formula, symmetry, functional, remark, energy of mixing from Nb2Sn3S7Se3 and Ta2Sn3S7Se3 in the Cm structure [meV/atom]
TaNbSn3S7Se3, Cm, MACE-MPA-0 (machine-learned potential), doubtful: it includes the strain energy of another functional's geometry, -1.777